At the PBEsol level, Si: the Si(001) surface with 1 Ga and 3 H added, structure a36571 shows an E_rel (start = 0) of -0.12 eV. According to r²SCAN, HfO2: monoclinic HfO2 with 1 F and 2 H added, in charge state +1, structure 424458 has an E_rel (start = 0) of -0.89 eV. According to PBEsol, SiC: 4H-SiC with 1 C and 2 N added, structure 2aacc4 has an E_rel (start = 0) of -1.32 eV.